DFT results

DFT-PBEsol gives La$_8$Te (space group #189) a unit-cell edge length a of 9.582 angstrom, a c-axis length of 3.828 angstrom, a volumetric mass density of 6.759 g/cm³, a mean nearest-neighbour distance of 3.376 angstrom, a minimum distance from Te to its nearest neighbors of 3.225 angstrom and a first-shell Te bond distance (max.) of 3.828 angstrom.
DFT-PBEsol gives ordered LiTa$_{0.5}$Nb$_{0.5}$O$_3$ (space group #148) (+1% uniaxial strain along [11-20]) (remark: doubtful) a conduction-band effective mass of 0.60 m_e.
DFT-PBE predicts that Cd$_2$MgTe$_3$ (space group #119) (remark: without LO-TO splitting) has an ω$_{max}$(Γ) of 252 cm-1.
DFT (LDA) gives CuAu-ordered In$_{0.5}$Ga$_{0.5}$P (space group #115) a G$_{VRH}$ of 42.67 GPa, a VRH-averaged elastic modulus E of 108.5 GPa, a C11 of 143.4 GPa, a C12 of 32.76 GPa and a C13 of 60.11 GPa.